Within r2SCAN, FePdAs (space group P4/nmm, no. 129) (at the lattice parameters of FePdP) is found to have a mean nearest-neighbor separation of 2.319 angstrom and an As-site bond length averaged over the 5 nearest neighbours of 2.312 angstrom.

Within PBEsol, Sc$_6$FeAg$_2$ (space group Amm2, no. 38) (+1.6% biaxial strain parallel to (010), zero out-of-plane strain) is found to have a mean nearest-neighbor separation of 2.737 angstrom, a minimum first-shell coordination distance d$_{min}$ of Fe of 2.540 angstrom and a maximum distance from Fe to its first-shell neighbors of 2.829 angstrom.

LiYbAu$_2$P$_2$ (space group P-3m1, no. 164) (at the lattice parameters of LiYbCu$_2$P$_2$) was studied in r2SCAN, where its mean nearest-neighbor separation equals 2.453 angstrom and its Au-site bond length averaged over the 7 nearest neighbours equals 2.522 angstrom.

AgZnGaS$_3$ (space group Cm, no. 8) (+2% biaxial strain parallel to (001), zero out-of-plane strain) was studied in HSE06, where its mean nearest-neighbor separation equals 2.348 angstrom, its minimum first-shell coordination distance d$_{min}$ of Zn equals 2.331 angstrom and its maximum distance from Zn to its first-shell neighbors equals 2.450 angstrom.

beta-manganese dioxide (space group P4$_2$/mnm, no. 136) (+1.5% biaxial strain parallel to (001), zero out-of-plane strain) was studied in HSE06, where its mean nearest-neighbor separation equals 1.876 angstrom, its minimum first-shell coordination distance d$_{min}$ of Mn equals 1.876 angstrom and its maximum distance from Mn to its first-shell neighbors equals 1.918 angstrom.

Within r2SCAN, Na$_2$Pt$_3$O$_4$ (space group Immm, no. 71) (at the lattice parameters of Na$_2$Pd$_3$O$_4$) is found to have a mean nearest-neighbor separation of 2.111 angstrom and a Pt-site bond length averaged over the 4 nearest neighbours of 2.044 angstrom.

Within r2SCAN, Cr3Ge (space group Pm-3n) (-4.5% biaxial strain in the (111) plane, other dimensions held) is found to have a mean nearest-neighbor separation of 2.261 angstrom, a minimum first-shell coordination distance d$_{min}$ of Ge of 2.437 angstrom and a maximum distance from Ge to its first-shell neighbors of 2.487 angstrom.

Within HSE06, alpha-gallia (space group R-3c, no. 167) (strained +1.5% in shear between [0001] and [11-20]) is found to have a mean nearest-neighbor separation of 1.923 angstrom, a minimum first-shell coordination distance d$_{min}$ of O of 1.920 angstrom and a maximum distance from O to its first-shell neighbors of 2.099 angstrom.